Simulation summary

1. Gd3InO6 [Ia-3]: DFT-r2SCAN maximum on-site magnetic moment 6.85 Bohr magnetons, magnetic polarization J 0.00 T, FM stabilisation energy against the most favourable competing order -5 meV per magnetic atom
2. Ni<sub>2</sub>SiY [Pnma, #62]: DFT-r2SCAN calculated electronic band gap 0.00 eV
3. MgN<sub>4</sub>Zr<sub>3</sub> [I4/mmm, #139], dilute solid solution of scandium: DFT-r2SCAN solution enthalpy ΔH<sub>sol</sub> of scandium -3.50 eV, enthalpy of solution of Sc at saturation -0.01 eV, change in crystal volume on incorporating a single scandium impurity 1.7 Å³
4. Ag<sub>2</sub>Au<sub>2</sub>Zn [C2/m, #12]: DFT-r2SCAN average volume per atom 16.8 A^3/atom
5. Ba5Nb5O17 [Immm]: DFT-r2SCAN heat of formation -3.17 eV atom⁻¹
6. tetragonal Ge<sub>3</sub>Ru<sub>2</sub>: DFT-HSE06 calculated E<sub>g</sub> (direct) 0.78 eV, calculated fundamental gap including spin–orbit effects 0.78 eV; vs observed: band gap = 0.34 eV (tetragonal high-temperature phase, high-temperature phase, gap derived from resistivity, resistivity vs temperature), band gap = 0.34 eV (high-temperature, thermal gap)
7. FeB2 [Pnma]: DFT-r2SCAN mass density 6.07 g/cm^3, E<sub>compound</sub> − E<sub>competing</sub> phases 40 meV atom⁻¹, cohesion energy 5.80 eV atom⁻¹
8. CoDySn [Pnma, #62]: DFT-PBEsol (remark: 4f moments left out; the magnetic order is undecided) net magnetic moment μ 0.00 μB/atom
9. Bi<sub>2</sub>NiO<sub>6</sub>Pb [P2<sub>1</sub>/c, #14], neutral oxygen vacancy: r2SCAN+rVV10 vacancy-induced change in total magnetic moment 0.00 Bohr magnetons
10. B<sub>3</sub>NiW<sub>3</sub> (130) [Cmcm, #63]: the study of adsorption in HSE06 (starting from r2SCAN's structures) HSE06 ΔE<sub>ads</sub>(O) -1.632 eV
11. BaNiZn<sub>2</sub> [Cmcm, #63]: DFT-r2SCAN average volume per atom 21.5 A^3/atom
12. Cd<sub>2</sub>OZr<sub>4</sub> [C2/m, #12], face: (1 0 0): DFT-r2SCAN (100) surface energy (lowest-energy termination) 1.16 J m-2, (100) work function for the energetically most favorable termination 3.93 eV
13. Rh<sub>2</sub>ScSn<sub>2</sub> [P4/nmm, #129]: DFT-r2SCAN degree of current spin polarization (negative when minority-spin dominated) 0.00 %, ħω_p (minimum over directions) 3.44 eV, ħω_p (largest principal component) 4.08 eV, resistivity–MFP product 15.2 10⁻¹⁶ Ω m², (ρλ)_min (best transport axis) 13.7 10⁻¹⁶ Ω m², product of bulk resistivity and mean free path along the least favourable axis 19.1 10⁻¹⁶ Ω m²
14. Mn<sub>16</sub>O<sub>31</sub>Se [Fmm2, #42]: r2SCAN+U (remark: the magnetic order is undecided) net magnetic moment μ 0.75 μB/atom
15. Na<sub>2</sub>Se<sub>3</sub>Zn<sub>2</sub> [C2/c, #15]: r2SCAN+rVV10 mass density 4.31 g/cm^3, E<sub>compound</sub> − E<sub>competing</sub> phases 9 meV atom⁻¹, cohesion energy 2.98 eV atom⁻¹
16. magnesium gallium oxide [P4<sub>1</sub>22, #91], neutral oxygen vacancy: DFT-r2SCAN vacancy-induced change in total magnetic moment 0.00 Bohr magnetons
17. CuLi<sub>16</sub>S<sub>32</sub>Tl<sub>15</sub>Zn<sub>16</sub> [P1, #1]: r2SCANh heat of formation -0.95 eV atom⁻¹
18. Bi<sub>2</sub>O<sub>10</sub>Se<sub>3</sub> [C2/c, #15]: DFT-HSE06 calculated E<sub>g</sub> (direct) 5.11 eV
19. yellow-phase cesium tin triiodide [Pnma, #62]: HSE06+D3 net magnetic moment μ 0.00 μB/atom
20. post-perovskite CaO<sub>3</sub>Pt: DFT-r2SCAN position of the hole polaron level relative to the valence band edge 0.74 eV, self-trapping energy for holes 0.15 eV, energy level above the VBM of a hole self-trapped on O 0.00 eV
21. Ge2SeS [Pmc21], (001) surface: r2SCAN+D4 surface energy σ 0.23 J m-2
22. HfTi7O16 [P1], (11-1) surface: DFT-r2SCAN surface energy σ 1.16 J m-2
23. Lu<sub>5</sub>S<sub>2</sub> [C2/c, #15]: DFT-r2SCAN average volume per atom 23.4 A^3/atom
24. ClMoO<sub>4</sub>Sm [C2/m, #12]: r2SCAN+rVV10 mass density 4.57 g/cm^3, E<sub>compound</sub> − E<sub>competing</sub> phases -7 meV atom⁻¹